| Crystal | System | Theory | Remark | Result |
|---|---|---|---|---|
| aqueous cleavage of the Si-N bond of Si(NHSiH3)2F-NHSiH3 (a cluster model of silicon nitride) by NH2OH (by its O) | explicit solvation by 3 further H2O, 1 mol dm⁻³ etchant, by an associative mechanism | r2SCAN-D4/SMD//B3LYP-D4 | this method missed its lab check | Gibbs energy of the reactant complex relative to the separated reactants (25 °C) 25.4 kJ/mol; Gibbs energy of the first transition state relative to the separated reactants (Si-O forms, 25 °C) 39.9 kJ/mol; Gibbs energy of the first intermediate relative to the separated reactants (adduct, 25 °C) 16.6 kJ/mol; Gibbs energy of the second transition state relative to the separated reactants (H transfer, 25 °C) 52.9 kJ/mol; Gibbs energy of the second intermediate relative to the separated reactants (adduct, 25 °C) 26.1 kJ/mol; Gibbs energy of the third intermediate relative to the separated reactants (adduct, 25 °C) 19.0 kJ/mol |
| Si–O bond cleavage in SiF3-OSi(OH)3 (SiO2 cluster model) by HO2⁻ in aqueous solution with the anion's O–O bond left intact | explicit solvation by 3 further H2O, 1 mol dm⁻³ etchant, by an associative mechanism | LC-ωPBE-D3(BJ)/SMD//B3LYP-D4 | this method missed its lab check | Gibbs energy of the reactant complex relative to the separated reactants (25 °C) -13.3 kJ/mol; Gibbs energy of the first transition state relative to the separated reactants (Si-O forms, 25 °C) -9.6 kJ/mol; Gibbs energy of the first intermediate relative to the separated reactants (adduct, 25 °C) -16.8 kJ/mol; Gibbs energy of the second intermediate relative to the separated reactants (adduct, 25 °C) -65.4 kJ/mol; Gibbs energy of the third transition state relative to the separated reactants (Si-O forms, 25 °C) -39.4 kJ/mol; Gibbs energy of the third intermediate relative to the separated reactants (adduct, 25 °C) -50.8 kJ/mol |
| Si-Ge bond oxidation in an aqueous medium with H2O2 as the oxidizing agent (SiGe represented by a SiF3-GeH3 cluster) | 3 more waters included explicitly, 1 mol dm⁻³ etchant, oxidation proceeds stepwise | r2SCAN-D4/SMD//B3LYP-D4 | this method missed its lab check | Gibbs energy of the reactant complex relative to the separated reactants (25 °C) 25.2 kJ/mol; Gibbs energy of the first transition state relative to the separated reactants (Si-O forms and H transfer, 25 °C) 24.1 kJ/mol; Gibbs energy of the intermediate relative to the separated reactants (adduct, 25 °C) 18.0 kJ/mol; Gibbs energy of the second transition state relative to the separated reactants (Ge-O forms, Si-Ge breaks, O-O breaks and H transfer, 25 °C) 10.9 kJ/mol; Gibbs energy of the product complex relative to the separated reactants (25 °C) -455.4 kJ/mol |
| Si–C bond cleavage in Si(OH)3-CH2SiH3 (SiC or SiCO cluster model) via acid hydrolysis with H3O⁺ in water | dissociative route in 1 M etchant with 3 extra explicit solvent waters | ωB97M-V/SMD//B3LYP-D4 | this method missed its lab check; probably too high, as the hydronium must stay beside the bond | Gibbs energy of the reactant complex relative to the separated reactants (25 °C) 28.9 kJ/mol; Gibbs energy of the first transition state relative to the separated reactants (H transfer, 25 °C) 164.3 kJ/mol; Gibbs energy of the first intermediate relative to the separated reactants (with the bond whole, 25 °C) 141.6 kJ/mol; Gibbs energy of the second transition state relative to the separated reactants (Si-C breaks and H transfer, 25 °C) 150.1 kJ/mol; Gibbs energy of the second intermediate relative to the separated reactants (with the bond broken and nothing in its place, 25 °C) 137.4 kJ/mol; Gibbs energy of the third intermediate relative to the separated reactants (with the bond broken and nothing in its place, 25 °C) 119.2 kJ/mol |
| Si–N bond-breaking reaction between OH⁻ and a cluster mimicking silicon nitride (Si(OH)3-NHSiH3) under aqueous conditions | explicit solvation by 3 further H2O, 1 mol dm⁻³ etchant, by an associative mechanism | ωB97M-V/SMD//B3LYP-D4 | this method missed its lab check | Gibbs energy of the reactant complex relative to the separated reactants (25 °C) -10.8 kJ/mol; Gibbs energy of the first transition state relative to the separated reactants (Si-O forms, 25 °C) 35.6 kJ/mol; Gibbs energy of the first intermediate relative to the separated reactants (adduct, 25 °C) 10.3 kJ/mol; Gibbs energy of the second transition state relative to the separated reactants (H transfer, 25 °C) 46.2 kJ/mol; Gibbs energy of the second intermediate relative to the separated reactants (adduct, 25 °C) 31.2 kJ/mol; Gibbs energy of the third transition state relative to the separated reactants (Si-N breaks, 25 °C) 32.9 kJ/mol |
| water-induced Si–O bond rupture in the HSQ model compound SiH2(OSiH3)–OSiH3 in aqueous media | 3 additional explicit water molecules, pure water, associative mechanism | r2SCAN-D4/SMD//B3LYP-D4 | this method missed its lab check | Gibbs energy of the reactant complex relative to the separated reactants (25 °C) 24.4 kJ/mol; Gibbs energy of the first intermediate relative to the separated reactants (adduct, 25 °C) 44.4 kJ/mol; Gibbs energy of the second transition state relative to the separated reactants (H transfer, 25 °C) 62.1 kJ/mol; Gibbs energy of the second intermediate relative to the separated reactants (adduct, 25 °C) 62.3 kJ/mol; Gibbs energy of the product complex relative to the separated reactants (25 °C) 25.4 kJ/mol |
| hydrolytic Si–N scission by liquid H2O in a Si(NH2)3-NH2 cluster representing silicon nitride | 3 additional explicit water molecules, pure water, associative mechanism | ωB97M-V/SMD//B3LYP-D4 | this method missed its lab check | Gibbs energy of the reactant complex relative to the separated reactants (25 °C) 12.5 kJ/mol; Gibbs energy of the first transition state relative to the separated reactants (Si-O forms, 25 °C) 74.8 kJ/mol; Gibbs energy of the first intermediate relative to the separated reactants (adduct, 25 °C) -5.3 kJ/mol; Gibbs energy of the second intermediate relative to the separated reactants (adduct, 25 °C) -5.2 kJ/mol; Gibbs energy of the second transition state relative to the separated reactants (Si-N breaks, 25 °C) -5.0 kJ/mol; Gibbs energy of the product complex relative to the separated reactants (25 °C) -63.0 kJ/mol |
| HF-induced splitting of Si(CH2SiH3)(OH)2-NHSiH3 (SiCN model cluster) at its Si–N bond under aqueous conditions | explicit solvation by 3 further H2O, 1 mol dm⁻³ etchant, by an associative mechanism | LC-ωPBE-D3(BJ)/SMD//B3LYP-D4 | this method missed its lab check | Gibbs energy of the reactant complex relative to the separated reactants (25 °C) 28.4 kJ/mol; Gibbs energy of the first transition state relative to the separated reactants (Si-F forms, 25 °C) 53.3 kJ/mol; Gibbs energy of the intermediate relative to the separated reactants (adduct, 25 °C) -3.2 kJ/mol; Gibbs energy of the second transition state relative to the separated reactants (Si-N breaks, 25 °C) 2.6 kJ/mol; Gibbs energy of the product complex relative to the separated reactants (25 °C) -33.2 kJ/mol |
| breaking of the Ge-H bond by aqueous OH⁻ in germanium modeled as the cluster GeH(GeH3)(OH)-H | explicit solvation by 3 further H2O, 1 mol dm⁻³ etchant, by an associative mechanism | ωB97M-V/C-PCM//B3LYP-D4 | this method missed its lab check | Gibbs energy of the reactant complex relative to the separated reactants (25 °C) 9.7 kJ/mol; Gibbs energy of the first transition state relative to the separated reactants (Ge-O forms and H transfer, 25 °C) 34.0 kJ/mol; Gibbs energy of the first intermediate relative to the separated reactants (adduct, 25 °C) 22.6 kJ/mol; Gibbs energy of the second transition state relative to the separated reactants (Ge-H breaks, 25 °C) 100.4 kJ/mol; Gibbs energy of the second intermediate relative to the separated reactants (with the bond broken and a new group on the center, 25 °C) 84.9 kJ/mol; Gibbs energy of the third transition state relative to the separated reactants (H transfer, 25 °C) 91.7 kJ/mol |
| aqueous cleavage of the Hf-O bond of Hf(OH)3-OZr(OH)3 (a cluster model of doped or mixed HfO2) by HCl | route starting with metal binding of the new group, in 1 M pre-associated etchant with 3 extra explicit solvent waters | ωB97M-V/C-PCM//B3LYP-D4 | this method missed its lab check; includes the metal's uptake of water; the metal may hold too few waters; forms with a further bridge, which can be much lower, were left out | Gibbs energy of the reactant complex relative to the separated reactants (25 °C) -143.1 kJ/mol; Gibbs energy of the first transition state relative to the separated reactants (Hf-Cl forms, 25 °C) -130.2 kJ/mol; Gibbs energy of the intermediate relative to the separated reactants (with the bond whole and a new group other than water on the metal, 25 °C) -190.1 kJ/mol; Gibbs energy of the second transition state relative to the separated reactants (Hf-O breaks, 25 °C) -83.6 kJ/mol; Gibbs energy of the product complex relative to the separated reactants (25 °C) -149.5 kJ/mol |
| splitting of the Ge–H bond in GeH(GeH3)2–H (a cluster mimicking Ge) on reaction with HF under aqueous conditions | explicit solvation by 2 extra waters, 1 molar etchant, direct channel, not via an adduct | r2SCAN-D4/SMD//B3LYP-D4 | this method missed its lab check | Gibbs energy of the reactant complex relative to the separated reactants (25 °C) 25.7 kJ/mol; Gibbs energy of the transition state relative to the separated reactants (Ge-F forms, Ge-H breaks and H transfer, 25 °C) 136.1 kJ/mol; Gibbs energy of the product complex relative to the separated reactants (25 °C) 18.0 kJ/mol |
| HF-induced splitting of Ge(OH)3-OGeH3 (GeO2 model cluster) at its Ge–O bond under aqueous conditions | explicit solvation by 3 further H2O, 1 mol dm⁻³ etchant, by an associative mechanism | ωB97M-V/SMD//B3LYP-D4 | this method missed its lab check | Gibbs energy of the reactant complex relative to the separated reactants (25 °C) 19.3 kJ/mol; Gibbs energy of the first transition state relative to the separated reactants (Ge-F forms and 2 H transfers, 25 °C) 43.2 kJ/mol; Gibbs energy of the first intermediate relative to the separated reactants (adduct, 25 °C) 20.8 kJ/mol; Gibbs energy of the second intermediate relative to the separated reactants (adduct, 25 °C) 7.5 kJ/mol; Gibbs energy of the third transition state relative to the separated reactants (Ge-O breaks, 25 °C) 23.7 kJ/mol; Gibbs energy of the product complex relative to the separated reactants (25 °C) 19.1 kJ/mol |